{"formula": "Y₃GeC", "sg": "Cmcm", "xc": "r2SCAN", "net magnetization [T]": 0.13, "P(E_F) [%]": 49}
{"formula": "Mg₂V₃O₈", "sg": "P6₃mc", "xc": "r²SCAN+U", "net magnetization [T]": 0.26}
{"formula": "ThCdAsN", "sg": "R-3m", "xc": "r²SCAN + spin-orbit coupling", "spin splitting ΔE_VB [meV]": 0.00, "valence-band spin-splitting coefficient α [eV Å]": 0.00, "conduction-band spin splitting [meV]": 0.00, "conduction-band spin-splitting coefficient α [eV Å]": 0.00}
{"formula": "C12H12Fe2O8S2", "sg": "P-1", "xc": "r²SCAN+rVV10", "Fe 3d electron count per atom (filled states)": 6.9, "VBM-referenced center of mass of the occupied Fe 3d partial DOS [eV]": -1.88, "H 1s electron count per atom (filled states)": 0.7, "VBM-referenced center of mass of the occupied H 1s partial DOS [eV]": -5.43, "C 2p electron count per atom (filled states)": 2.5, "VBM-referenced center of mass of the occupied C 2p partial DOS [eV]": -5.68}
{"formula": "Ta₄CoZn", "sg": "P4/mcc", "xc": "r2SCAN", "Ta 5d electron count per atom (filled states)": 4.1, "occupied Ta 5d band center relative to the Fermi level [eV]": -2.01, "Co 3d electron count per atom (filled states)": 7.8, "occupied Co 3d band center relative to the Fermi level [eV]": -2.34, "Zn 3d electron count per atom (filled states)": 9.9, "occupied Zn 3d band center relative to the Fermi level [eV]": -7.36}
{"formula": "AgAu₄Zn₅", "sg": "P4/mmm", "xc": "r2SCAN", "principal component of the electric field gradient at the silver site [×10²¹ V/m²]": -0.96, "asymmetry parameter η of the Ag EFG tensor": 0.00}
{"formula": "EuNi₅P₃", "sg": "Cmcm", "xc": "r2SCAN", "volume per atom [Å³/atom]": 13.2}
{"formula": "Sn₃Bi", "sg": "P4/mmm", "xc": "r²SCAN+rVV10", "minimum tin–bismuth bond distance d_min [Å]": 3.09, "first-neighbor distance r(Sn–Sn) [Å]": 3.09}
{"formula": "ZnSe₂O₅", "sg": "Pbcn", "xc": "r2SCAN", "Zn 3d electron count per atom (filled states)": 9.9, "VBM-referenced center of mass of the occupied Zn 3d partial DOS [eV]": -4.44, "Se 4p electron count per atom (filled states)": 2.0, "VBM-referenced center of mass of the occupied Se 4p partial DOS [eV]": -5.10, "O 2p electron count per atom (filled states)": 4.8, "VBM-referenced center of mass of the occupied O 2p partial DOS [eV]": -3.10}
{"formula": "C₂₆H₃₉Cl₂DyN₂O₄", "sg": "C2", "xc": "r²SCAN+rVV10", "principal component of the electric field gradient at the nitrogen site [×10²¹ V/m²]": 4.78, "asymmetry parameter η of the N EFG tensor": 0.89, "abs(C_Q) for N [MHz]": 2.36, "position of the highest-frequency peak in the nitrogen NQR spectrum [MHz]": 2.30, "principal component of the electric field gradient at the chlorine site [×10²¹ V/m²]": 1.90, "asymmetry parameter η of the Cl EFG tensor": 0.14}
{"formula": "CaTa₆C₃S₆", "sg": "C2/m", "xc": "r2SCAN", "interband contribution to ε_2 at 0.5 eV": 11, "interband contribution to ε_2 at 0.75 eV": 13, "interband contribution to ε_2 at 1 eV": 7.6, "interband contribution to ε_2 at 1.25 eV": 3.0, "interband contribution to ε_2 at 1.5 eV": 1.9, "interband contribution to ε_2 at 2 eV": 3.2}
{"formula": "Sr₂CaCl₆", "sg": "P4₂/mnm", "xc": "r²SCAN+rVV10", "electron effective mass for density of states calculations [mₑ]": 0.48, "conduction band effective density of states N_c at 300 K [cm^-3]": 8.4e+18, "ΔE to next CB [eV]": 0.21, "hole eff. mass [mₑ]": 2.7, "density of states effective mass of holes [mₑ]": 2.6, "valence band effective density of states N_v at 300 K [cm^-3]": 1e+20}
{"formula": "Ta₅N₆", "sg": "P6₃/mcm", "xc": "r2SCAN", "interband contribution to ε_2 at 0.5 eV": 22, "interband contribution to ε_2 at 0.75 eV": 14, "interband contribution to ε_2 at 1 eV": 11, "interband contribution to ε_2 at 1.25 eV": 12, "interband contribution to ε_2 at 1.5 eV": 16, "interband contribution to ε_2 at 2 eV": 19}
{"formula": "C₇H₇CuINO", "sg": "P2₁2₁2₁", "xc": "r²SCAN+rVV10 shifted to the HSE06 gap", "refractive index for 589 nm light polarised parallel to the a-axis": 1.83, "refractive index at 589 nm for light polarized along b": 2.21, "refractive index n in the crystallographic c direction at λ = 589 nm": 2.27}
{"formula": "MoAl", "sg": "Fd3̄m", "xc": "r2SCAN", "interband contribution to ε_2 at 3 eV": 15, "interband contribution to ε_2 at 5 eV": 13}
{"formula": "CaPd₃Sn₂", "sg": "C2/m", "case": "119Sn Mössbauer spectrum", "xc": "r2SCAN", "mean isomer shift δ with respect to CaSnO₃ or SnO₂ [mm/s]": 1.78}
{"formula": "Cu₂Ge₂As₃P", "sg": "C2", "xc": "r2SCAN", "minimum copper–phosphorus bond distance d_min [Å]": 2.24, "minimum copper–arsenic bond distance d_min [Å]": 2.35, "minimum germanium–phosphorus bond distance d_min [Å]": 2.35}
{"formula": "Mg₂AlTi₃S₈", "sg": "R3̄m", "xc": "r2SCAN", "shear elastic modulus [GPa]": 28.8, "Young's modulus (Y) [GPa]": 77.3, "Poisson ratio (ν)": 0.34, "calculated density [g/cm3]": 2.86, "bulk modulus [GPa]": 80.5, "A_U": 1.0}
{"formula": "C14H8AgN5", "sg": "C2/c", "xc": "r²SCAN+rVV10", "Ag 4d electron count per atom (filled states)": 9.8, "VBM-referenced center of mass of the occupied Ag 4d partial DOS [eV]": -2.05, "C 2p electron count per atom (filled states)": 2.6, "VBM-referenced center of mass of the occupied C 2p partial DOS [eV]": -5.68, "N 2p electron count per atom (filled states)": 3.5, "VBM-referenced center of mass of the occupied N 2p partial DOS [eV]": -4.33}
{"formula": "DyCoIn₅", "sg": "P4/mmm", "xc": "r2SCAN", "product of resistivity and electron mean free path along the least favourable axis [×10⁻¹⁶ Ω m²]": 29.4}
{"formula": "CsKNi(CN)₄", "sg": "C2/c", "xc": "r²SCAN + spin-orbit coupling", "spin splitting ΔE_VB [meV]": 0.00, "valence-band spin-splitting coefficient α [eV Å]": 0.00, "conduction-band spin splitting [meV]": 0.00, "conduction-band spin-splitting coefficient α [eV Å]": 0.00}
{"formula": "BaRu(BO₃)₂", "sg": "R3̄c", "xc": "r2SCAN", "maximum spin moment within an atomic sphere [μB]": 1.17, "average spin splitting in the highest 1 eV of occupied states [eV]": 0.006, "average spin splitting in the lowest 1 eV of unoccupied states [eV]": 0.004, "energy of the lowest competing magnetic order relative to the lowest altermagnetic order [meV per magnetic atom]": 0.5}
{"formula": "K₂ZnP₄O₁₂", "sg": "Cc", "xc": "r2SCAN", "slope of E_g versus pressure [meV/GPa]": 65.0, "calculated dE_g/d ln V [eV]": -2.57, "calculated hydrostatic deformation potential of the lowest direct gap (dE/d ln V) [eV]": -2.57, "bulk modulus [GPa]": 39.5}
{"formula": "ScTiCoRh", "sg": "P4mm", "xc": "r2SCAN", "CIELAB lightness L*": 74, "a* coordinate in CIELAB color space": 1, "colour coordinate b*": -2, "CIELAB chroma C*": 3}